Simulation summary

| Formula | System | Method | IAO charge on As [e] | IAO fragment charge of the HPO4 ligand [e] | Average IAO charge per hydroxide ligand [e] | Maximum hydrogen IAO charge [e] |
|---|---|---|---|---|---|---|
| aqueous species As(HPO4)(OH)4⁻ | trigonal bipyramidal, singlet, ligand bound by 1 phosphoryl O, protonated at phosphoryl O; ligand, in any protonation state: phosphate | ωB97M-V/SMD//B3LYP-D4 with no outer waters | 2.16 | -1.44 | -0.43 | 0.425 |